We ran r2SCAN meta-GGA on fcc Cu Σ3(111)[1-10] symmetrical tilt grain boundary with Br solute (substituting for Cu 2.1 Å from the boundary plane, one solute atom per 0.66 nm²) (remark: this method missed its lab check) and found that its segregation energy from a substitutional site in bulk Cu (negative if bound) is 0.01 eV.